Calculated properties

## gas-phase conversion of VCl4 to V(HCOO)Cl3 via protonolysis by HCOOH with release of HCl
ωB97X-D3(BJ) results
r(V–O) for the bond formed in the first product: 1.95 Å
MBO of the newly formed V–O bond in product 1: 1.20
q_V (Hirshfeld, product 1): 0.39 e
r(H–Cl) for the bond formed in the second product: 1.28 Å
Mayer bond order (MBO) of the newly formed H–Cl bond in the second product: 0.99